PBEsol predicts that the band of the rock of CH3 bonded to N (mixed with the antisymmetric N-C stretch of CH3 bonded to N; the 3rd highest in wavenumber of 3 such; 6 modes per cell) at the reacting site after the step O-H* + HfCp(NMe2)3 → O-Hf(NMe2)3* + CpH on (101)-oriented alpha-cristobalite SiO₂ with 4.9 Q3 Si-OH surface sites per nm² (slab model with a cell area of 1.6 nm²) (remark: not checked against measurements; the product may have lower forms; rough, from few k-points) has an infrared band strength per cell, summed over the two in-plane axes of 63 km/mol.

PBEsol predicts that the band of the scissor of GeH2 bonded to two Ge (one mode per cell) at the reacting site after the step Ge2H6(g) → Ge2H5* + H* (at the two atoms of one dimer (bare Ge and bare Ge)) on Si(001)-(2×1) slab with the remaining surface sites passivated by hydrogen (slab model with a cell area of 2.4 nm²) (remark: not checked against measurements; the product may have lower forms; rough, from few k-points) has an infrared band strength per cell, summed over the two in-plane axes of 23 km/mol.